At the r²SCAN level, BaMgAlGe2 in I-4m2, #119 shows a nearest neighbours (Al–Ge) of 2.69 Å, a nearest neighbours (Mg–Ge) of 2.69 Å and a nearest neighbours (Ba–Ge) of 3.48 Å.